First-principles data

Q: What does r2SCAN+rVV10 give for AuSrSi₃ (I4mm)?
A: The volume is 19.2 Å^3/atom.

Task: estimate the BLYP result for perovskite potassium magnesium trifluoride (Pm3̄m).
Answer: a-axis length 4.075 Å
Measurements on it find a = 3.979 Å (cubic perovskite).